First-principles data

| Compound | Space group | Case | Method | Remark | Result |
|---|---|---|---|---|---|
| Li₂Mg₃Si₂ | R3m, no. 160 | (011̄2) slab | r2SCAN+rVV10 | - | surface energy per unit area 0.78 J/m2 |
| Cu₆ZnGe | P6̄m2, no. 187 | - | optB86b-vdW | - | calculated band gap 0.00 eV |
| CuAlTeSe | I2₁2₁2₁, no. 24 | - | r2SCAN+rVV10 | - | bulk elastic modulus 65 GPa |
| Zn₂AsI | I4̄2d, no. 122 | (110) slab | the study of adsorption in HSE06+D4 (starting from r2SCAN's structures) | - | E_ads of CO (HSE06+D4) -0.33 eV |
| PbSnTe₂ | R3̄m, no. 166 | - | r2SCAN+rVV10 | - | cell volume per atom 33.1 Å³ per atom |
| TlV₄O₁₀ | C2/m, no. 12 | - | DFT-r2SCAN | the magnetic order is undecided | maximum local magnetic moment 0.24 μB; magnetic polarization J 0.00 T; Fermi-level spin polarization magnitude 0.00 %; energy gain of the FM state over the most stable alternative spin configuration -1 meV per magnetic atom |
| Fe₅Ni₆Ge | P4/mmm, no. 123 | - | DFT-r2SCAN | - | formation energy per atom -0.11 eV atom⁻¹ |
| La4Pb3 | I-43d | - | DFT-r2SCAN | - | density 7.98 g/cm3; formation energy ΔEcp relative to the most competing phases -33 meV per atom; E_coh 4.30 eV atom⁻¹; DOS at EF 0.05 per eV per atom |